Computed values

formula; symmetry; system; method; result
CdHg3Zn2Te6; Pm; Se substituting for Te (site 3 of 6), 1 in 12; r2SCAN meta-GGA; "lattice constant a 7.830 Å; lattice constant b 4.504 Å; lattice constant c 11.05 Å; mean distance from the doped site to its 4 nearest neighbours 2.673 Å; change in volume per atom -1.483 %"
iridium monoboride; -; (100) thin film, ~8 Å thick; DFT (PBEsol); "lattice constant a 2.845 Å; lattice constant b 5.206 Å; mean distance to the nearest neighbour 2.018 Å; height between the outermost atoms 7.028 Å"
tetragonal Ag2AuVS4; I-42m, #121; -; r2SCAN meta-GGA; "lattice constant a 5.602 Å; lattice constant c 11.16 Å"
rhombohedral NaLi2InF6; R3, #146; Mg-on-Li substitution (site 1 of 2), substitution level 1/8; r2SCAN meta-GGA; "lattice constant a 5.329 Å; lattice constant c 14.12 Å; mean distance from the doped site to its 3 nearest neighbours 1.944 Å; change in volume per atom -0.009 %"